DFT results

At the harmonic transition-state theory on RPBE//rev-vdW-DF2 level, the step BH3* → BH2* + H* on hfac-precovered Ru(0001) (1.3 hfac/nm²) (1.59 nm² cell, hfac: hexafluoroacetylacetonate) shows a log10 kf(200 °C) in s⁻¹ of 10.5, a log10 kf(300 °C) in s⁻¹ of 11.1, a log10 kf(400 °C) in s⁻¹ of 11.5 and a common logarithm of the rate constant of the back reaction in s⁻¹ per site, at 300 °C and unit coverages of 11.8.
At the harmonic transition-state theory on rev-vdW-DF2 level, BH* dissociation to B* and H* on the Ir(100) surface (remark: this method missed its lab check on barriers; the saddle is mainly another motion than the bond's breaking) shows a log10 kf(200 °C) in s⁻¹ of 11.0, a log10 kf(300 °C) in s⁻¹ of 11.4, a log10 kf(400 °C) in s⁻¹ of 11.6 and a common logarithm of the rate constant of the back reaction in s⁻¹ per site, at 300 °C and unit coverages of 7.4.
According to harmonic transition-state theory on rev-vdW-DF2, the reaction Rh(MeCp)(chd)* → Rh(MeCp)* + chd* on Rh(211) precovered with 7.9 O per nm² (1.78 nm² cell, chd: 1,3-cyclohexadiene) (remark: this method missed its lab check on clean surfaces' barriers; the layer rearranges into a higher form than its reference, and a lower one may exist; an adsorbate's ring lies on the surface, and has nearly left its metal; the barrier may be too high, as the path starts above the reactants' lowest state; the surface itself rearranges; may be too fast, as any rise to the separated fragments isn't counted) has a log10 kf(200 °C) in s⁻¹ of 2.1, a log10 kf(300 °C) in s⁻¹ of 3.9 and a log10 kf(400 °C) in s⁻¹ of 5.2.
At the harmonic transition-state theory on RPBE//rev-vdW-DF2 level, the reaction MoO2F2* → MoO2F* + F* on Mo(110) precovered with 10.7 F per nm² (1.12 nm² cell) (remark: the layer rearranges into a higher form than its reference, and a lower one may exist; the layer has a lower arrangement that the search missed; the saddle has no imaginary mode on a rigid slab; an earlier saddle may be higher; may be too fast, as any rise to the separated fragments isn't counted) shows a log10 kf(200 °C) in s⁻¹ of 9.8, a log10 kf(300 °C) in s⁻¹ of 10.3 and a log10 kf(400 °C) in s⁻¹ of 10.6.
At the harmonic transition-state theory on RPBE//rev-vdW-DF2 level, the reaction SiCl3N(C(CH3)(NCH3))(CH3)* → Me-amd* + SiCl3* on Co/Si-terminated CoSi2(110) (Me-amd: N,N'-dimethylacetamidinate) (remark: a lower, chelated state may have been missed; the saddle is mainly another motion than the bond's breaking; the reactant is unbound in this method, so this means little) shows a log10 kf(200 °C) in s⁻¹ of -5.8, a log10 kf(300 °C) in s⁻¹ of -2.9 and a log10 kf(400 °C) in s⁻¹ of -0.8.